DFT results

P42/nmc tetragonal HfO2, Ba on 3.12% of cation sites, compensating O vacancies on 1.56% of O sites, film constrained in plane to the (001) net of the polar phase, biaxially strained by -1%, own lowest-energy orientation, alloy modeled by one Hf31BaO63 SQS by r2SCAN+rVV10 (remark: the tetragonal cell is distorted, and is tetragonal only on average) => mean Bader net atomic charge on barium 1.54 e, mean Bader net atomic charge on hafnium 2.73 e, mean Bader net atomic charge on oxygen -1.37 e